Calculated properties

DFT-r2SCAN predicts that GaAl₆P₄As₃ in No. 160 has an enthalpy of formation of -0.66 eV per atom.

DFT-r2SCAN gives Ba2Pt4CuGe3 in P-4m2 an enthalpy of formation of -0.73 eV per atom.